When a bromine-for-selenium substitution in AgYBaS2Se in Cmcm (1-in-6 replacement) is calculated with r2SCAN+D3(BJ), the substitution energy is 1.01 eV. We ran HISS on a (10-10) film of Zr6VGa2 (about 13 Å thick (on the ordered crystal's own axes), with In for the outermost Ga) and found that its work function is 3.88 eV. We ran DFT-r2SCAN on a boron-for-carbon substitution in TaHfCN in P3m1 (1-in-9 replacement) and found that its substitution energy is 0.95 eV. When Ga4Ag6Ca in P-6m2 is calculated with PBEsol+D3(BJ) (remark: doubtful: it includes the strain energy of another functional's geometry), the formation energy is -0.14 eV per atom. We ran HSE12 on a (11-20)-oriented LuNaO2 surface in R-3m (slab thickness = 9.9 Å) and found that its computed smallest direct gap is 4.074 eV. We ran DFT-PBEsol on a neutral As-on-Se antisite (site 2 of 3) in Y6AsSe5 in C2/m (36-atom cell) and found that its density of states within about 0.4 eV of the Fermi level is 0.428 states/eV per atom. When AgGe2As3 in Cc is calculated with DFT-PBEsol, the bulk modulus is 65 GPa. We ran DFT-HSE06 on a neutral lanthanum-on-gold antisite defect (next to 3 Au) in CuAu3La2 in Pmm2 (vs. pure elements, 24 atoms/cell) (remark: doubtful: it includes the strain energy of another functional's geometry) and found that its formation energy is 1.95 eV.